First-principles data

compound  functional  remark  AF thermal conductivity at room temperature [W m-1 K-1]  thermal diffusivity at room temperature [mm²/s]
amorphous Ge33As17Te50  r2SCAN+rVV10  a learned potential made the glass; this method failed its lab check; its conductivities tend to be low  0.144  0.114
amorphous Si–Al–O–N (26 at.% Si, 16 at.% Al, 22 at.% O and 36 at.% N)  r2SCAN+rVV10  a learned potential made the glass; this method failed its lab check; its conductivities tend to be low  1.32  0.615
amorphous Ge33Te61Se6  r2SCAN+rVV10  a learned potential made the glass; this method failed its lab check; its conductivities tend to be low  0.134  0.112
amorphous Ge50As12Te38  r2SCAN+rVV10  a learned potential made the glass; this method failed its lab check; its conductivities tend to be low  0.179  0.130
amorphous GeSbSe (atomic ratio Ge:Sb:Se = 44:17:39)  r2SCAN+rVV10  a learned potential made the glass; this method failed its lab check; its conductivities tend to be low  0.196  0.136
amorphous Zr₁₉.₉Nb₇.₇Hf₄.₅O₆₇.₉  r2SCAN+rVV10  a learned potential made the glass; this method failed its lab check; its conductivities tend to be low  0.953  0.383
amorphous Si–Mg–O–N (33.2 at.% Si, 9.9 at.% Mg, 18.2 at.% O and 38.7 at.% N)  r2SCAN+rVV10  a learned potential made the glass; this method failed its lab check; its conductivities tend to be low  1.24  0.578
amorphous Zr₂₁.₇Al₁₃.₉O₆₄.₃  r2SCAN+rVV10  a learned potential made the glass; this method failed its lab check; its conductivities tend to be low  1.09  0.433
amorphous Al₂₂.₆Zr₁₁.₅Hf₃O₆₂.₉  r2SCAN+rVV10  a learned potential made the glass; this method failed its lab check; its conductivities tend to be low  1.10  0.440
amorphous Si73Al27 oxynitride with 58% N  r2SCAN+rVV10  a learned potential made the glass; this method failed its lab check; its conductivities tend to be low  1.27  0.604
amorphous InGeAsSe (atomic ratio In:Ge:As:Se = 9:10:29:52)  r2SCAN+rVV10  a learned potential made the glass; this method failed its lab check; its conductivities tend to be low  0.154  0.112
amorphous Ti₃₀Ge₃.₃O₆₆.₇  r2SCAN+rVV10  a learned potential made the glass; this method failed its lab check; its conductivities tend to be low  1.17  0.445
amorphous Zn55In24Ga21 oxide  r2SCAN+rVV10  a learned potential made the glass; this method failed its lab check; its conductivities tend to be low  0.746  0.288
amorphous AsTe (atomic ratio As:Te = 49:51)  r2SCAN+rVV10  a learned potential made the glass; this method failed its lab check; its conductivities tend to be low  0.137  0.108
amorphous BN:H (45 at.% B, 45 at.% N and 10 at.% H, 3.070 g/cm3)  r2SCAN+rVV10  a learned potential made the glass; the glass is under strong stress; this method failed its lab check; its conductivities tend to be low  2.17  0.903
amorphous Ge48S37Se15  r2SCAN+rVV10  a learned potential made the glass; this method failed its lab check; its conductivities tend to be low  0.231  0.150